DFT results

Q: What does B2GP-PLYP-D3(BJ)//ωB97X-D3(BJ) give for electron-attachment-induced dissociation of gaseous CaCl into Cl⁻ and a neutral calcium atom (remark: not checked against measurements)?
A: The thermochemical threshold energy at 0 K is 0.61 eV.

Task: estimate the ωB97M-V//ωB97X-D3(BJ) result for the gas-phase dissociative electron attachment e⁻ + ZnEt(SiMe3) → Zn(SiMe3) + C2H5⁻ (remark: not checked against measurements).
Answer: thermochemical threshold energy at 0 K 2.96 eV

Task: estimate the PBE0-D3(BJ)//ωB97X-D3(BJ) result for the gas-phase dissociative electron attachment e⁻ + PMe2(NHtBu) → PMe(NHtBu)⁻ + CH3 (remark: not checked against measurements).
Answer: thermochemical threshold energy at 0 K 2.48 eV

Q: What does CCSD(T)//ωB97X-D3(BJ) give for the gas-phase DEA reaction GeF3 + e⁻ → GeF2⁻ + F (remark: not checked against measurements)?
A: The thermochemical threshold energy at 0 K is 2.16 eV.